DFT results

Crystal, Space group, Theory, Theoretical band gap E_g [eV]
In4BiTe3, "I4/mmm, #139", r²SCAN+SOC, 0.00